Na₂NiPd₂ (space group C2/m, no. 12) by DFT (PBEsol) -> average distance d_avg from Ni to the 4 nearest atoms 2.424 Å
Cd₂Gd₂NiPtGe₄ (space group C222, no. 21) by DFT (PBEsol) -> average distance d_avg from Ni to the 4 nearest atoms 2.485 Å
Sc₂Ni₃Rh₃B₄ (space group Cmmm, no. 65) by r2SCAN meta-GGA -> average distance d_avg from Ni to the 4 nearest atoms 2.127 Å
K₄ZnNiSe₄ (space group C2/m, no. 12) by HSE06 hybrid DFT -> average distance d_avg from Ni to the 4 nearest atoms 2.394 Å, average distance d_avg from Zn to the 4 nearest atoms 2.551 Å